Computed values

DFT-LDA predicts that O₆SnTi₂ (#21) (remark: doubtful: it includes the strain energy of another functional's geometry) has a mixing energy relative to TiO₂ and SnO₂ in the P6222 structure of -13.87 meV per atom.